First-principles data

MVS predicts that cubic Mn3Pt [#221] (+3% biaxial strain in (110), no Poisson relaxation) has a net spin moment of 2.81 μB per atom.

optPBE-vdW predicts that rhombohedral RbCrF6 [#148] (biaxially strained by -3.6% in the (0001) plane) has a net spin moment of 0.12 μB per atom.

PBEsol+SOC predicts that hexagonal TaV2C3 [#187] has a net spin moment of 0.19 μB per atom.

vdW-DF2 gives tetragonal Ba2VO4 [#139] (biaxially strained by +2% in the (100) plane) a net spin moment of 0.14 μB per atom.

r²SCAN+rVV10 gives cubic Ru2MnGa [#225] (fixed Co2MnGa cell) a net spin moment of 0.54 μB per atom.

SCAN gives tetragonal ScNb2Mn3 [#123] (at 2 GPa) (remark: doubtful: the cells may be in different spin or electronic states, so their differences needn't come from the stated change) a net spin moment of 0.34 μB per atom.

r²SCAN+rVV10 predicts that orthorhombic NiAgC4N4 [#63] has a net spin moment of 0.10 μB per atom.

r²SCAN+SOC gives trigonal EuMn2Sb2 [#156] a net spin moment of 1.39 μB per atom.

As measured, unstrained MnNi3 (Cu3Au(L1_2) type, ordered, Pm-3m) has a saturation moment per atom of 1.1 μB (extrapolated to 0 K, highest reported value). optB88-vdW gives L12 MnNi3 [#221] (+1.6% biaxial strain in (001), no Poisson relaxation) a net spin moment of 1.21 μB per atom.

DFT-LDA predicts that CoGe2I6 [C2/m] has a net spin moment of 0.33 μB per atom.

DFT-LDA predicts that tetragonal Rh3Si [#123] has a net spin moment of 0.00 μB per atom.

HSE03 predicts that tetragonal CoPt8 [#139] (biaxially strained by -0.75% in the (001) plane) has a net spin moment of 0.50 μB per atom.